Simulation summary

[DFT (r2SCAN)] MgCu₂Ga (space group Fm3̄m): reflectance trough wavelength = 700 nm, reflectance at the dip minimum = 27 %
[r2SCAN+rVV10] KLiSe₂ (space group I4̄2d): reflectance trough wavelength = 520 nm, reflectance at the dip minimum = 4 %